Calculated properties

formula  symmetry  theory  result
Y₆GeTe₂Se₃  C2/m, no. 12  r2SCAN+rVV10  N(EF) with SOC 0.39 per eV per atom
TiPtCuAl  F4̄3m, no. 216  DFT (r2SCAN)  N(EF) with SOC 0.32 per eV per atom; cohesive energy per atom with spin-orbit coupling (SOC) 5.09 eV/atom
CaAu₂Ga  P6₃/mmc, no. 194  DFT (r2SCAN)  N(EF) with SOC 0.37 per eV per atom
AuZn₂Ga  P2₁/m, no. 11  DFT (r2SCAN)  N(EF) with SOC 0.24 per eV per atom
HfZrIr  Pnma, no. 62  DFT (r2SCAN)  N(EF) with SOC 0.68 per eV per atom; cohesive energy per atom with spin-orbit coupling (SOC) 6.82 eV/atom
La₂Pd₂Te  P4/mbm, no. 127  r2SCAN+rVV10  N(EF) with SOC 0.31 per eV per atom
Ta4FeCu  P4/mcc  DFT (r2SCAN)  N(EF) with SOC 0.78 per eV per atom; cohesive energy per atom with spin-orbit coupling (SOC) 6.43 eV/atom
LaInSnBi  Pmmm, no. 47  r2SCAN+rVV10  N(EF) with SOC 0.45 per eV per atom
Ni2PtCu3  R-3m  DFT (r2SCAN)  N(EF) with SOC 0.71 per eV per atom; cohesive energy per atom with spin-orbit coupling (SOC) 4.36 eV/atom
Au4SnSb  F-43m  DFT (r2SCAN)  N(EF) with SOC 0.30 per eV per atom
SrRhSn4  Cmcm  DFT (r2SCAN)  N(EF) with SOC 0.42 per eV per atom
Ti₂IrAu₂  Cmmm, no. 65  DFT (r2SCAN)  N(EF) with SOC 0.72 per eV per atom
SnSbP  C2/m, no. 12  r2SCAN+rVV10  N(EF) with SOC 0.25 per eV per atom
Tl₂Pd₂US₄  C2/m, no. 12  DFT (r2SCAN)  N(EF) with SOC 0.21 per eV per atom
Hf₄Co₃Rh  R3̄m, no. 166  DFT (r2SCAN)  N(EF) with SOC 0.37 per eV per atom; cohesive energy per atom with spin-orbit coupling (SOC) 5.94 eV/atom
Zr₂Pt₅Si₃  Cmc2₁, no. 36  DFT (r2SCAN)  N(EF) with SOC 0.35 per eV per atom; cohesive energy per atom with spin-orbit coupling (SOC) 6.07 eV/atom
Zr₅Sb₃P  P6₃/mcm, no. 193  DFT (r2SCAN)  N(EF) with SOC 0.65 per eV per atom
Ta₂Fe₃Co  P6₃/mmc, no. 194  DFT (r2SCAN)  N(EF) with SOC 0.96 per eV per atom; cohesive energy per atom with spin-orbit coupling (SOC) 5.68 eV/atom
LaCoIrSi₂  I4̄m2, no. 119  DFT (r2SCAN)  N(EF) with SOC 0.35 per eV per atom; cohesive energy per atom with spin-orbit coupling (SOC) 5.72 eV/atom
La₃Au₂Zn  P4/mmm, no. 123  DFT (r2SCAN)  N(EF) with SOC 0.75 per eV per atom
Ta2WGa2  P4/mbm  DFT (r2SCAN)  N(EF) with SOC 0.24 per eV per atom
Pd4Au2Ga  P1  DFT (r2SCAN)  N(EF) with SOC 0.34 per eV per atom
TaMn₂Fe₅  I4/mmm, no. 139  DFT (r2SCAN)  N(EF) with SOC 0.64 per eV per atom; cohesive energy per atom with spin-orbit coupling (SOC) 4.56 eV/atom
SrMgAuSn₂  I4̄m2, no. 119  DFT (r2SCAN)  N(EF) with SOC 0.22 per eV per atom